Computed values

[r2SCAN] Y2BiGaO5 (P-6m2, hexagonal): atomic volume = 15.0 Å³/atom
[HSE06 with spin-orbit coupling where it matters, at 300 K] ZnGaPS (R3m): m*_DOS,e (HSE06) = 2.25 m0